{"compound": "RuCo3Ni2 (11-20)", "space_group": "No. 156", "system": "6.3 Å film", "method": "PBEsol", "surface energy [J m-2]": 2.9}
{"compound": "InGa3C3", "space_group": "P-6m2", "system": "(11-20) surface, 6.9 Å film", "method": "PET-OMat-S (machine-learned potential)", "surface energy [J m-2]": 1.2}
{"compound": "Fe3Si (110)", "space_group": "No. 225", "system": "4.0 Å film", "method": "PBE", "surface energy [J m-2]": 2.2}
{"compound": "NbSbF", "space_group": "R3m", "system": "(11-20) surface, 7.6 Å film", "method": "PBEsol", "surface energy [J m-2]": 0.4}
{"compound": "corundum (Al2O3)", "system": "(10-11) face, 9.9 Å film", "method": "r2SCAN+D3(BJ)", "surface energy [J m-2]": 2.8, "measured": "Al2O3 (R-3c): mean surface energy 1 J/m² (from equilibrium with liquid nickel, sessile drop)"}
{"compound": "Fe3Sn (0001)", "space_group": "No. 194", "system": "4.3 Å film", "method": "MACE-MPA-0 (machine-learned potential)", "surface energy [J m-2]": 1.3}
{"compound": "PdNi2 (101)", "space_group": "No. 139", "system": "10.3 Å film", "method": "MACE-MPA-0 (machine-learned potential)", "surface energy [J m-2]": 2.0}
{"compound": "Al5PAs4", "space_group": "Imm2", "system": "(100) surface, 8.0 Å film", "method": "r2SCAN", "remark": "doubtful: it includes the strain energy of another functional's geometry", "surface energy [J m-2]": 0.9}
{"compound": "TlSe-type TlInS2 (100)", "system": "11.6 Å film", "method": "r2SCAN", "surface energy [J m-2]": 0.2}
{"compound": "Mg2Cd (001)", "space_group": "No. 63", "system": "12.6 Å film", "method": "PBE", "surface energy [J m-2]": 0.5}
{"compound": "HfCoNiSi2 (010)", "space_group": "No. 12", "system": "3.7 Å film", "method": "r2SCAN", "surface energy [J m-2]": 2.3}
{"compound": "AuAgZn2", "space_group": "Fm-3m", "system": "(110) surface, 8.8 Å film", "method": "PBEsol", "surface energy [J m-2]": 1.0}
{"compound": "nickeline (NiAs)", "space_group": "No. 194", "system": "(11-20) face, 7.3 Å film", "method": "revPBE+SOC", "remark": "doubtful: it includes the strain energy of another functional's geometry", "surface energy [J m-2]": 0.7}
{"compound": "InGaP2", "space_group": "Pmn21", "system": "(100) surface, 6.0 Å film", "method": "PET-OMAD-S (machine-learned potential)", "surface energy [J m-2]": 0.7}
{"compound": "ordered Cd0.5Hg0.5S (11-20)", "space_group": "No. 160", "system": "6.2 Å film", "method": "PBEsol", "surface energy [J m-2]": 0.4}
{"compound": "Li9Al4 (110)", "space_group": "No. 2", "system": "4.3 Å film", "method": "PBE", "surface energy [J m-2]": 0.8}
{"compound": "ordered NiGe0.5Si0.5 (110)", "space_group": "No. 25", "system": "4.5 Å film", "method": "MACE-MPA-0 (machine-learned potential)", "surface energy [J m-2]": 0.8}
{"compound": "LiMg2Pt (110)", "space_group": "No. 225", "system": "4.5 Å film", "method": "SevenNet-l3i5 (machine-learned potential)", "surface energy [J m-2]": 0.7}
{"compound": "Nb2HfO6 (001)", "space_group": "No. 136", "system": "4.5 Å film", "method": "SevenNet-0 (machine-learned potential)", "surface energy [J m-2]": 1.4}
{"compound": "HfMoN2", "space_group": "P-6m2", "system": "(11-20) surface, 7.3 Å film", "method": "PBE", "remark": "doubtful: it includes the strain energy of another functional's geometry", "surface energy [J m-2]": 2.2}
{"compound": "HfIrSi2 (100)", "space_group": "No. 31", "system": "6.1 Å film", "method": "SevenNet-0 (machine-learned potential)", "surface energy [J m-2]": 1.1}
{"compound": "Al2CTe (11-20)", "space_group": "No. 160", "system": "5.4 Å film", "method": "WC", "remark": "doubtful: it includes the strain energy of another functional's geometry", "surface energy [J m-2]": 0.9}
{"compound": "epsilon-FeSi-type NiSi (001)", "system": "6.7 Å film", "method": "PET-OMat-S (machine-learned potential)", "surface energy [J m-2]": 0.9}
{"compound": "Ba2OS (11-20)", "space_group": "No. 166", "system": "4.1 Å film", "method": "PBE+D3(BJ)", "surface energy [J m-2]": 0.6}